DFT results

## Tl3ScF6 [Imm2, no. 44]
r2SCAN results
magnetic moment: 0.00 μB per atom

## LiFe3Co3P4 [P-6m2]
LDA results
magnetic moment: 0.00 μB per atom

## NaYHg2S4 [C2/m]
r2SCAN results
magnetic moment: 0.00 μB per atom

## NaRhPb4 [I4/mcm, no. 140]
r2SCAN results
magnetic moment: 0.00 μB per atom